DFT results

C2 N2 Ni1 S2 in C2/m, No. 12, substitutional Ga impurity at the Ni site, 1-in-4 replacement
functional: HISS
calculated HOMO-LUMO gap: 1.607 eV
total magnetic moment per cell: 5 μ_B
maximum spin magnetic moment on a single atom: 1.641 μ_B

As2 In6 N1 P3 in Pm, No. 6
functional: GGA-PBEsol
calculated HOMO-LUMO gap: 0.000 eV

Ir2 Te4 Zn1 in I41/amd, No. 141, substitutional Ga impurity at the Zn site, 1-in-4 replacement
functional: GGA-PBEsol
calculated HOMO-LUMO gap: 0.000 eV

Al6 As3 P1 Sb2 in Pm, No. 6, neutral Sb vacancy (site 2 of 2), 24-atom simulation cell
functional: HSE06
calculated HOMO-LUMO gap: 0.000 eV

Hg1 S7 Te1 Zn7 in Pm, No. 6, substitutional Ag impurity at the Zn site (site 7 of 7), 1-in-14 replacement
functional: HSE06
calculated HOMO-LUMO gap: 0.000 eV

Hg4ZnSe5 in I-4m2
functional: r2SCAN+D4
calculated HOMO-LUMO gap: 0.000 eV

Pb1 Se1 Sn1 Te1 in Pmm2, No. 25, substitutional Bi impurity at the Te site (next to 4 Pb and 2 Sn), 1-in-8 replacement
functional: rev-vdW-DF2
calculated HOMO-LUMO gap: 0.000 eV

Al2 Fe1 La1 O6 in R3, No. 146, substitutional F impurity at the O site (site 1 of 2), 16.7% F-doped
functional: MS-B86bl
remark: not the ground state
calculated HOMO-LUMO gap: 1.204 eV

As6 In8 P1 Sb1 in Fmm2, No. 42, substitutional Ge impurity at the In site (next to 2 As, 1 P and 1 Sb), 1-in-16 replacement
functional: HSE06
calculated HOMO-LUMO gap: 0.000 eV

Ba1 Br2 F8 in I-4, No. 82, substitutional S impurity at the F site (site 2 of 4), 1-in-32 replacement
functional: HSE06
calculated HOMO-LUMO gap: 2.530 eV
total magnetic moment per cell: 1 μ_B
maximum spin magnetic moment on a single atom: 0.498 μ_B

Al2 B3 N6 Sc1 in Cm, No. 8, neutral B self-interstitial, 36-atom simulation cell
functional: GGA-PBEsol
calculated HOMO-LUMO gap: 0.000 eV

B1 InN
functional: GGA-PBEsol
calculated HOMO-LUMO gap: 0.000 eV

Ge3 Se2 Te1 in P3m1, No. 156, substitutional P impurity at the Se site (site 2 of 2), 1-in-8 replacement
functional: r²SCAN
calculated HOMO-LUMO gap: 0.000 eV

trigonal Se, substitutional Mo dopant, 3.7% Mo-doped
functional: LDA
remark: doubtful: the moment doesn't fit the electron count, so bands are partly filled on this k-mesh
calculated HOMO-LUMO gap: 0.000 eV

Ga1 In5 S3 Se3 in P3m1, No. 156, substitutional Si impurity at the Ga site, 1-in-4 replacement
functional: HSE06+D3(BJ)
calculated HOMO-LUMO gap: 0.000 eV

Hg2 S3 Zn1 in C2, No. 5, substitutional Cu impurity at the Hg site, 1-in-8 replacement
functional: DD-RSH-CAM
calculated HOMO-LUMO gap: 2.676 eV
total magnetic moment per cell: 1 μ_B
maximum spin magnetic moment on a single atom: 0.793 μ_B

Pb4Sn3S7 in Imm2, neutral Sn-on-S antisite (site 3 of 7), 28-atom cell
functional: r2SCAN+rVV10
calculated HOMO-LUMO gap: 0.000 eV

YSc6N7 in Immm, C substituting for N (site 2 of 4), 14.3% C
functional: r²SCAN
calculated HOMO-LUMO gap: 0.000 eV

As3 B1 Ga1 In1 in P1, No. 1, neutral In on the Ga site (site 1 of 2), 24-atom simulation cell
functional: SCAN+rVV10
calculated HOMO-LUMO gap: 0.123 eV

B1 YN
functional: GGA-PBEsol
calculated HOMO-LUMO gap: 0.075 eV

PdSe2 in Pbca, Mn substituting for Pd, 1 in 8
functional: vdW-DF2
calculated HOMO-LUMO gap: 0.000 eV

chalcopyrite ZnGeP2 in I-42d, No. 122, substitutional Re impurity at the Ge site, 1-in-8 replacement
functional: HSE06
calculated HOMO-LUMO gap: 0.447 eV
total magnetic moment per cell: 1 μ_B
maximum spin magnetic moment on a single atom: 0.535 μ_B

Ga1 In7 P7 Sb1 in Cm, No. 8, neutral In on the P site (site 1 of 7), 32-atom simulation cell
functional: optB88-vdW
calculated HOMO-LUMO gap: 0.000 eV

Al1 As2 Ga5 Sb4 in Pmm2, No. 25, neutral Cu interstitial, 24-atom simulation cell
functional: r²SCAN
calculated HOMO-LUMO gap: 0.000 eV